Calculated properties

TiO2 (rutile), coherently strained (101) film, biaxial ε_∥ = -2%, P21/c symmetry by DD-PBE0 on r2SCAN+rVV10 geometries (remark: not checked against measurements) → calculated E_gap 3.0 eV
monoclinic P21/c phase of Hf0.5Zr0.5O2 with 12.5% substitutional W on the cation sublattice, compensated by vacancies on 6.25% of the same sublattice, stress-free, Zr14Hf12W4O64 SQS supercell, one configuration by HSE06 on r2SCAN+rVV10 geometries (remark: not checked against measurements) → calculated E_gap (counting any defect levels) 4.2 eV
ML GeS (structure type: SnS), +2% uniaxial armchair strain, no in-plane Poisson relaxation, optimization started from the polar phase by PBEsol (remark: not checked against measurements) → calculated E_gap 1.3 eV
brookite TiO2 alloyed with Sn on the Ti sublattice (1 Sn per 16 formula units), sp. gr. P1, zero external stress by HSE06 on r2SCAN+rVV10 geometries (remark: not checked against measurements; the brookite cell's phonons weren't tested) → calculated E_gap 4.0 eV
monoclinic (P21/c) ZrO2 with Y on 12.5% of the cation sites, Ce on 6.25% of the cation sites and compensating vacancies on 3.12% of the O sites, stress-free, one quasi-random Zr26Y4Ce2O62 cell by HSE06 (remark: not checked against measurements) → calculated E_gap (counting any defect levels) 4.0 eV
ZrO2, polar orthorhombic phase (Pca21), (111)-oriented film, +1% biaxial strain by r2SCAN (remark: not checked against measurements) → calculated E_gap 4.4 eV
Zn-substituted wurtzite BeO (33.3% cation-site substitution), stress-free, Be32Zn16O48 SQS supercell, one configuration by r2SCAN+rVV10 (remark: the same calculation in HSE06 missed its lab check) → calculated E_gap (counting any defect levels) 4.0 eV
a 4-layer stack of InSe in AbbA BaaB AccA CaaC stacking, sites lettered from the bottom, anions in capitals by HSE06 on r2SCAN+rVV10 geometries (remark: not checked against measurements) → calculated E_gap 1.5 eV
TiO2:Al,Li (rutile, 1 Al_Ti + 1 Li_i in 16 f.u.), lowest-energy configuration in the search, zero-stress geometry, symmetry Cm by DD-PBE0 on r2SCAN+rVV10 geometries (remark: not checked against measurements; the rutile cell can't hold a distortion that may lower it) → calculated E_gap 3.2 eV
Ga0.75Sc0.25N, layered hexagonal, buckling suppressed by constraint, Lu dopant on 8.33% of cation sites, stress-free, Ga32Sc12Lu4N48 SQS supercell, one configuration by HSE06 on r2SCAN+rVV10 geometries (remark: this method missed its lab check) → calculated E_gap (counting any defect levels) 2.6 eV
magnesium-doped HfO2 in the polar Pca2_1 phase, Mg on 3.12% of cation sites with compensating V_O on 1.56% of O sites, (111) epitaxial film, +2% biaxial strain, alloy modeled by one Hf31MgO63 SQS, polarization reversal of 32 formula units along the lowest path found without constraints by HSE06 on r2SCAN+rVV10 geometries → calculated E_gap (at the transition state) 5.6 eV
(Zn, Ti)-codoped w-GaN with Zn on 12.5% and Ti on 12.5% of cation sites, cell relaxed to zero stress, single Ga36Zn6Ti6N48 SQS, lowest-energy polarization inversion path found with no imposed uniformity, 48 f.u. by HSE06 on r2SCAN+rVV10 geometries → calculated E_gap (at the transition state) 2.5 eV
rutile TiO2 with 2 La for Ti and 1 O vacancy in 8 formula units, lowest arrangement found, stress-free, space group P1 by DD-PBE0 on r2SCAN+rVV10 geometries (remark: not checked against measurements; the rutile cell is probably only metastable; the rutile cell is partly reconstructed) → calculated E_gap 4.5 eV
indium-doped wurtzite Zn0.67Mg0.33O (8.33% of the cation sites) with 4.17% compensating cation vacancies, stress-free, Zn26Mg16In4O48 SQS supercell, one configuration by r2SCAN+rVV10 (remark: the same calculation in HSE06 missed its lab check) → calculated E_gap (counting any defect levels) 1.7 eV
charge-compensated La-doped tetragonal HfO2 (P42/nmc) with La on 12.5% of cation sites and vacancies on 3.12% of O sites, stress-free, Hf28La4O62 SQS supercell, one configuration by HSE06 on r2SCAN+rVV10 geometries (remark: not checked against measurements; the tetragonal cell is distorted, and is tetragonal only on average; nearer to cubic than to tetragonal) → calculated E_gap (counting any defect levels) 5.6 eV
antipolar orthorhombic (Pbca) ZrO2 with Mn on 9.38% of the cation sites and compensating vacancies on 4.69% of the O sites, stress-free, one quasi-random Zr29Mn3O61 cell by r2SCAN (remark: not checked against measurements) → calculated E_gap (counting any defect levels) 2.0 eV
In-substituted wurtzite AlN (16.7% cation-site substitution), (0001)-oriented film at -3% epitaxial strain, biaxial, one Al40In8N48 special quasirandom structure, uniform switching through the hexagonal layered (h-BN-type) phase by HSE06 on r2SCAN+rVV10 geometries → calculated E_gap (at the transition state) 3.1 eV
O-deficient, Sr-doped monoclinic HfO2 (P21/c), 6.25% of cation sites holding Sr and 3.12% of O sites empty for charge neutrality, polar-phase (001) in-plane lattice, ε_∥ = -2%, this phase in its lowest-energy epitaxial orientation, single quasirandom Hf30Sr2O62 supercell by HSE06 on r2SCAN+rVV10 geometries (remark: not checked against measurements) → calculated E_gap (counting any defect levels) 5.2 eV
perovskite CaHfO3, (110) film at -2% biaxial strain, space group Pnma by DD-PBE0 on r2SCAN+rVV10 geometries (remark: not checked against measurements) → calculated E_gap 6.7 eV
vacancy-compensated Mg-doped Hf0.5Zr0.5O2 in the antipolar Pbca structure, 3.12% Mg on cation sites, 1.56% V_O on O sites, polar-phase (001) in-plane lattice, ε_∥ = +2%, this phase in its lowest-energy epitaxial orientation, single quasirandom Zr16Hf15MgO63 supercell by PBEsol (remark: not checked against measurements) → calculated E_gap (counting any defect levels) 3.8 eV
Ruddlesden-Popper Sr2TiO4 with 2 Al for Ti and 1 O vacancy in 4 formula units, lowest arrangement found, stress-free, space group Cmmm by r2SCAN+rVV10 (remark: not checked against measurements) → calculated E_gap 1.8 eV
brookite TiO2 with 1 substitutional Ba_Ti and 1 V_O in 8 formula units, most stable arrangement identified, P1 cell fully relaxed at 0 GPa by HSE06 on r2SCAN+rVV10 geometries (remark: not checked against measurements; the brookite cell is probably only metastable; the brookite cell is partly reconstructed; the brookite cell's phonons weren't tested) → calculated E_gap 4.2 eV
bismuth-doped HfO2 in the polar Pca2_1 phase, Bi on 6.25% of cation sites with compensating V_O on 1.56% of O sites, stress-free, Hf30Bi2O63 SQS supercell, one configuration by HSE06 (remark: not checked against measurements) → calculated E_gap (counting any defect levels) 3.8 eV
w-BN with a 180° domain wall on (10-10), zigzag 180° wall with IDB* atomic structure, +2% biaxial strain ⊥ P_s by HSE06 on r2SCAN+rVV10 geometries (remark: not checked against measurements; small changes of the gap are unreliable) → calculated E_gap (of a single domain, on the supercell's k-mesh) 6.8 eV, calculated E_gap (with the walls, on the supercell's k-mesh) 6.7 eV, VBM shift relative to a single domain 0.00 eV, CBO relative to a single domain -0.08 eV